{"formula": "H2ILiSe", "sg": "Pmma, no. 51", "xc": "r²SCAN+D4", "ΔHf [eV/atom]": -0.54}
{"formula": "NTa3Zn3", "sg": "Fd-3m, no. 227", "xc": "r2SCAN meta-GGA", "ΔHf [eV/atom]": -0.55}
{"formula": "AgGaMgTe3", "sg": "Cm, no. 8", "xc": "r2SCAN meta-GGA", "ΔHf [eV/atom]": -0.55}
{"formula": "BC7S8Y16", "sg": "P-1, no. 2", "xc": "HSE06 hybrid DFT", "ΔHf [eV/atom]": -1.41}